Computed values

We ran r2SCAN+rVV10 on a surface Si atom (bonded to 4 Ni, and to O of the adsorbate; level with the adsorbate-free surface's top heavy atom) beside intact adsorbed O2 on bare Pnma-NiSi(010) (shortest cell edge along b) (surface concentration Γ = 0.89 nm⁻²) (remark: the thin slab distorts; the surface is metastable, as it has a lower form; at best metastable, as a reacted form is lower) and found that its shortest bond length Si-Ni is 2.27 Å, its longest bond length Si-Ni is 2.36 Å and its bond length Si-O (to the adsorbate) is 1.70 Å.